Computed values

[r2SCAN meta-GGA] orthorhombic Mn3Ir2Pt10Ga (space group Pmm2), two dopants in close proximity: closest separation of the Ir atom pair = 2.694 angstrom
[DFT (PBEsol)] orthorhombic NbPdSi (space group Pnma): V/N = 14.8 Å^3/atom
[r2SCAN meta-GGA] hexagonal Zr3Ti3GaSb2 (space group P-62m), bismuth substituting for antimony (Bi(Sb)), 1/6 substitution: electronic density of states near the Fermi level (within about 0.4 eV) = 0.498 states/eV per atom
[DFT (PBEsol)] tetragonal PtRh2S4 (space group I41/amd), neutral antisite platinum on the rhodium sublattice (Pt(Rh)), 28-atom host supercell, chemical potentials taken from the elemental phases: formation energy = 0.35 eV
[HSEsol] hexagonal HfTa2Nb3N6 (space group P-6m2), neutral antisite hafnium on the tantalum sublattice (Hf(Ta)), simulation box of 48 atoms: electronic density of states near the Fermi level (within about 0.4 eV) = 0.156 states/eV per atom
[r2SCAN meta-GGA] monoclinic sulfur(VI) oxide (SO3) (space group P21/c), nickel substituting for sulfur (Ni(S)), 1/8 substitution: total magnetic moment per cell = 2 Bohr magnetons, largest local magnetic moment (spin contribution) = 0.658 Bohr magnetons
[r2SCAN meta-GGA] cubic SrLaAuGe (space group F-43m), antimony substituting for germanium (Sb(Ge)), 1/8 substitution: electronic density of states near the Fermi level (within about 0.4 eV) = 0.452 states/eV per atom
[DFT (PBEsol)] monoclinic Al6PAs4Sb (space group Pm), neutral arsenic vacancy (V(As)) (site 2 of 4), simulation box of 24 atoms: calculated energy separation between the highest filled and lowest empty states = 0.000 eV
[DFT (PBEsol)] Hf3Co2Zn3 (space group P31m), Ni substituting for Co, 1 in 6: ΔE_sub = -0.13 eV
[r2SCAN meta-GGA] tetragonal Ir4InSe8 (space group I-4m2), rhodium substituting for iridium (Rh(Ir)), 1/8 substitution: ΔE_sub = -0.44 eV
[HSE06 hybrid DFT] orthorhombic InGa6As7 (space group Imm2), germanium substituting for gallium (Ge(Ga)) (site 2 of 3), 1/12 substitution (remark: doubtful: it includes the strain energy of another functional's geometry): ΔE_sub = 1.75 eV
[MACE-MPA-0 (machine-learned potential)] orthorhombic Si13C (space group Imm2), neutral silicon vacancy (V(Si)) (site 3 of 7), 28-atom simulation cell, C-rich chemical potentials: formation energy = 2.77 eV
[r2SCAN meta-GGA] (001)-oriented cubic Sb5Se8 surface (space group F-43m), 5.8 Å thick layer: average nearest-neighbor distance ⟨dNN⟩ = 2.594 angstrom, slab thickness d between the centres of the outermost atoms = 2.943 angstrom, min. internuclear distance = 2.561 angstrom
[r2SCAN meta-GGA] Y2CuGeBi (space group P63/mmc), Ta substituting for Y, 1 in 12: lattice parameter a = 4.245 angstrom, unit-cell parameter c = 14.91 angstrom, ⟨dNN⟩ (dopant site, 9-fold coordination) = 2.889 angstrom, volumetric strain based on volume per atom = -2.295 %
[DFT (PBEsol)] Sc5S6 (space group C2/m): lowest zone-centre optic mode frequency (negative when imaginary) = 152.4 cm⁻¹
[r2SCAN meta-GGA] rhombohedral Mg2HfSnO6 (space group R3), neutral tin vacancy (V(Sn)), simulation box of 40 atoms: average outward breathing displacement of the defect's nearest neighbours = 0.220 angstrom, greatest distance moved by any host atom = 0.290 angstrom
[SevenNet-l3i5 (machine-learned potential)] rhombohedral TaIrCuNi3 (space group R3m): E_f = -0.25 eV per atom
[r2SCAN+rVV10] Cu3AsS4 (space group P-43m), Co substituting for As, 1 in 4: electronic density of states near the Fermi level (within about 0.4 eV) = 0.417 states/eV per atom
[r2SCAN+rVV10] monoclinic Ni2Se3S (space group C2/m), nanosheet, 2-layer-thick film: workfunction = 5.24 eV
[r2SCAN+rVV10] rhombohedral manganese disulphide (MnS2) (space group R-3m), nanosheet, 2-layer-thick film: magnetic moment = 1.00 Bohr magnetons per atom
[r2SCAN+rVV10] C14 TaCo2: electronic density of states near the Fermi level (within about 0.4 eV) = 1.236 states/eV per atom, spin polarization near the Fermi level = -15.77 %, largest local magnetic moment (spin contribution) = 1.665 Bohr magnetons
[HSEsol] (100)-oriented tetragonal Ti2NiAl surface (space group I4/mmm), 10.3 Å thick layer: workfunction = 4.14 eV
[vdW-DF] (001)-oriented tetragonal Pd8Al surface (space group I4/mmm), 5.8 Å thick layer: electronic density of states near the Fermi level (within about 0.2 eV) = 1.222 states/eV per atom
[DFT (PBEsol)] cubic Laves phase ZrMo2, tungsten substituting for molybdenum (W(Mo)), 25% W doping: electronic density of states near the Fermi level (within about 0.4 eV) = 0.587 states/eV per atom